Simulation summary

## copper manganese iron sulfide CuMnFeS4 [P4122, no. 91], (001) facet, Cu termination above S
DFT (r2SCAN) results
work function: 5.71 eV

## calcium zinc silicide Ca2ZnSi3 [Fmmm, no. 69], (001) facet, 2 Ca termination above ZnSi
DFT (r2SCAN) results
work function: 2.14 eV

## manganese ruthenium arsenide MnRuAs [P-62m, no. 189], (0001) facet, Ru3As2 termination above Mn3As
DFT (r2SCAN) results
work function: 4.70 eV

## titanium vanadium oxide TiV15O24 [P1, no. 1], (010) facet, half a layer of O termination above half a layer of V, half a layer of O, 2 V, 2 O, 2 O, 2 V, 2 O, 2 V, 2 O, 2 O, 2 V, 2 O and 2 V
DFT (r2SCAN) results
work function: 3.91 eV

## rhodium germanide Rh5Ge3 [Pbam, no. 55], (010) facet, RhGe termination above Rh
DFT (r2SCAN) results
work function: 4.71 eV

## (51-2)-oriented La3Si3Cl2 surface [C2/m, no. 12], Cl (out of SiCl) termination above Si (out of SiCl) and La2Si2Cl
r²SCAN+rVV10 results
work function: 3.41 eV

## Zr6C2O3N [C2/m], (131) surface, ending in Zr6C2O3N over Zr6C2O3N
DFT (r2SCAN) results
work function: 2.12 eV

## Fe-Ni compound FeNi [C2/m, no. 12], (20-1) facet, Ni termination above Fe
DFT (r2SCAN) results
work function: 4.37 eV

## C15 GdFe2 [Fd-3m], (111) surface, ending in Fe over Gd
DFT (r2SCAN) results
work function: 3.22 eV

## Mn2CoAl3 [P4/mmm], (001) surface, ending in Mn over Al and Co
DFT (r2SCAN) results
work function: 3.59 eV

## Sc-Mg-Ag compound ScMg2Ag [F-43m, no. 216], (111) facet, Sc termination above Ag
DFT (r2SCAN) results
work function: 2.88 eV

## yttrium nickel germanide YNiGe [Pnma, no. 62], (001) facet, Y termination above NiGe
DFT (r2SCAN) results
work function: 2.04 eV

## (110)-oriented kesterite-type CZTSe surface, CuSnSe2 termination above Se
DFT (r2SCAN) results
work function: 5.22 eV

## La-Ni-In compound LaNiIn4 [Cmcm, no. 63], (010) facet, In termination above La
DFT (r2SCAN) results
work function: 3.86 eV

## (001)-oriented HgIn4Te2Se surface [P2/m, no. 10], half a layer of In termination above TeSe
r²SCAN+rVV10 results
work function: 4.24 eV

## lanthanum ruthenium antimonide LaRu4Sb12 [Im-3, no. 204], (110) facet, Sb termination above 2 Sb
DFT (r2SCAN) results
work function: 4.54 eV